According to rev-vdW-DF2, adsorbed WBr4 on W(110) (remark: some starts fell apart, so it may be short-lived) has a minimum W(ads)-W(surf) bond distance of 2.52 angstrom, a nearest-neighbour Br_ads–W_surf distance of 2.71 angstrom and a maximum W–Br bond distance in the adsorbate of 2.75 angstrom.